Calculated properties

Within DFT-HSE06, Ca2Rh3P (R-3m) (remark: doubtful: it includes the strain energy of another functional's geometry) is found to have an enthalpy of formation of -0.86 eV per atom.
Within PBEsol+DMFT, Ba₂Fe₁₃O₂₂ (#64) is found to have a largest persistent d-electron local moment in the paramagnet of 4.714 μ_B and a largest equal-time local magnetic moment of any d shell of 4.740 μ_B.
InSbTe3 (P3m1) was studied in r²SCAN+SOC, where its D(E) averaged from about 0.2 eV below to about 0.2 eV above EF equals 0.083 states/eV per atom.
Within DFT-PBEsol, monoclinic BaBiO₃ (#12) (uniaxially strained by +1.5% along [001]) is found to have an E_strain of 1.719 meV per atom and a uniaxial tensile stress (negative in compression) of 2.272 GPa.
VCo₂Pb (#225) was studied in DFT-PBEsol, where its crystal density equals 11.37 g/cm3, its mean nearest-neighbour distance equals 2.613 Å, its a equals 6.035 Å and its avg. NN distance at the Pb site (8 neighbors) equals 2.613 Å.
Within SCAN, Au2CdSnS4 (Pmn21) (remark: doubtful: it includes the strain energy of another functional's geometry) is found to have an enthalpy of formation of -0.30 eV per atom.
Al₈N₇As (#42) was studied in PET-OMAD-S+D3(BJ) (machine-learned potential), where its lowest optical phonon frequency at Γ (imaginary shown as negative) equals 123.3 cm^-1.
Cu2HgSnS2Se2 (Fmm2) was studied in DFT-r2SCAN (remark: doubtful: the gap is so narrow that the bands may be crossed or inverted), where its theoretical bandgap energy equals 0.07 eV.